- WSeS (Pnma): the study of doping limits (r2SCAN+rVV10, against HSE06's band edges) n-type pinning energy below the CBM -1.01 eV, p-type pinning level E_pin − E_VBM -1.99 eV